Simulation summary

Q: What does r2SCAN-L give for Ga at the Ge position (Ga$_{Ge}$) in Rh$_6$LaGe$_3$As (P$\bar{6}$m2) (on 1 of 9 sublattice sites)?
A: The N(E) within ~0.4 eV of E$_F$ is 0.408 states/eV per atom.

Task: estimate the HSE06 hybrid DFT result for Pb substituting for Sn in Pd2CuSn (P4/mmm) (12.5% Pb).
Answer: N(E) within ~0.4 eV of E$_F$ 0.320 states/eV per atom